Simulation summary

Compound	Space group	Theory	States at the Fermi level [per eV per atom]
ScNiRuAl	Pmmm	r²SCAN	0.20
YNi	Cmcm	r²SCAN	0.74
Y3ZrIr8	R3m	r²SCAN	0.47
Sc2AgAl3	Fmmm	r²SCAN	0.60
Co2Ni7	P-31m	r²SCAN	0.97
FeNi6Pt2	C2/m	r²SCAN	0.86
HoPt2	Fd-3m	r²SCAN	0.49
Rh3Pd2	R-3m	r²SCAN	1.31
Nb3NiRu2	Cmmm	r²SCAN	0.50
Sc2Au2Ga	P4/mbm	r²SCAN	0.56
Ba4CaSn3O12	Im-3m	r²SCAN	0.49
Mn2CrGe	F-43m	r²SCAN	0.45